DFT results

Formula  Case  Method  Remark  Oxygen-17 quadrupolar coupling C_Q [MHz]
amorphous-phase InGaZnO₄  O atom (bonded to 2 In and 1 Ga; 2.86 Å from the defect) at an O vacancy (charge +2; the missing O was bonded to 3 In; nearest metals In at 2.1 Å, In at 2.2 Å, In at 2.2 Å, Zn at 3.0 Å and In at 3.2 Å)  HSE06 on r2SCAN geometries  such values missed their lab check; a learned potential made the glass  5.28